hexagonal YLuF6 [P-6, no. 174]; DFT (r2SCAN); computed E_gap 8.7 eV
tetragonal RbCs2Br3 [P4/mmm, no. 123]; an optimally tuned hybrid with spin-orbit coupling; computed E_gap 7.5 eV